Simulation summary

Ta8Pt (space group Fmmm), (001) surface, 13.6 Å film by hybrid DFT (HSE06) => work function 4.81 eV
Rh8Ir (space group I4/mmm) by PET-OMAD-S (machine-learned potential) => energy of formation -0.01 eV/atom
CoTiP (space group Pnma), (0 0 1) surface plane, 13.5 Å film by r2SCAN+rVV10 => work function 3.80 eV
NiAs-type MgSe by MACE-MPA-0+D3(BJ) (machine-learned potential) => volume 20.1 Å³/atom
PtNi7Si4 (space group I-42m) by DFT (PBEsol) => bulk modulus 191 GPa
Tl2MgCl4 (space group C2/m), (1 1 0) surface plane, 10.8 Å film by SCAN => electron affinity 2.52 eV
beta-B2O3 (space group Cmc21), (0 1 0) surface plane, 4.6 Å film by hybrid DFT (HSE06) => calculated smallest direct gap 8.304 eV
Rh2Pt7 (space group P-31m), neutral Rh vacancy, 27-atom cell, Rh-rich by DFT (r2SCAN) => defect formation energy 0.85 eV
Cu2PtMn (space group I4/mmm), (1 0 0) surface plane, 5.5 Å film by DFT (r2SCAN) => mean distance to the nearest neighbour 2.592 Å, distance between the film's outermost nuclei 3.752 Å, shortest distance between two atoms 2.557 Å
BiFr2F6 (space group P-3m1) by PET-MAD-S 1.6 (machine-learned potential) => shear modulus (Hill average) 22.98 GPa, Young's modulus (Hill average) 60.48 GPa, elastic constant C11 77.70 GPa, elastic constant C12 40.77 GPa, elastic constant C13 41.97 GPa, elastic constant C33 89.18 GPa
CsIO3 (space group Pmn21) by DFT (PBEsol) (remark: doubtful: two programs disagree under PBEsol) => energy of formation -1.13 eV/atom; vs measured: CsIO3 (phase not stated): formation enthalpy -526.3 kJ/mol (298 K)
BeH2 (space group I-42d), (1 1 0) surface plane, 8.3 Å film by r2SCAN+rVV10 => electron affinity 3.38 eV